Simulation summary

Compound	System	Method	Remark	Defect formation energy with E_F fixed at the electrode's Fermi level and bulk dhcp La and hcp Hf as reservoirs [eV]
La replacing Hf in the TiN(001)/m-HfO2(010)/TiN(001) MIM stack	N = 9.4×10¹³ cm⁻², m-HfO2 site coordinated to 7 O, 8.3 Å from the electrode's outermost plane at interface 1	HSE06	one site in one model; a hybrid's energy for a metal is a doubtful reference; not checked against measurements	0.43